Calculated properties

With r²SCAN+U, we obtain for Ni2Si(P2O7)2 [C2/c] a V_zz(Ni) of -8.11 ×10²¹ V/m², an asymmetry parameter of the electric field gradient at Ni of 0.20, an unsigned quadrupole coupling constant (QCC) of Ni of 31.8 MHz, a highest-frequency Ni NQR line of 16.0 MHz, a V_zz(Si) of -1.42 ×10²¹ V/m² and an asymmetry parameter of the electric field gradient at Si of 0.43.

Calculations on Zr3NbC2N2 [R-3m] with r2SCAN yield an unscreened free-electron (Drude) plasma energy of 6.21 eV, a minimum principal-axis bare plasma energy ħω_p,min of 5.72 eV, a lowest plasmon energy of 2.35 eV, a width Δ(ħω) of the transparency band above the plasmon of 0.00 eV, a plasmonic figure of merit −ε′/ε″ at 633 nm of 1.8 and a solar absorptance α_s (opaque) of 33 %.

Calculations on Ti2RuPt5 [Pbam] with r2SCAN yield an unscreened free-electron (Drude) plasma energy of 3.70 eV, a minimum principal-axis bare plasma energy ħω_p,min of 3.61 eV, a solar absorptance α_s (opaque) of 38 %, a luminous transmittance T_lum for a 10 nm thin film of 9 %, a spectral width of the indefinite-permittivity range of 0.00 eV and a mean interband ε″ (800–2500 nm) of 35.

With r2SCAN, we obtain for Fe3Pt4Ga [Pmmm] a Fe-projected spin moment magnitude from a calculation with spin-orbit coupling of 3.28 μB and a total spin moment (SOC included) of 10.76 μB per formula unit.